[PET-OMat-S (machine-learned potential)] monoclinic InAl₃AsSb₃ (Cm): formation energy per atom = -0.18 eV/atom
[TPSS] NbW3Se8 (Imm2), +1.5% shear strain between [001] and [010] (remark: doubtful): density of states within about 0.4 eV of the Fermi energy = 0.263 states/eV per atom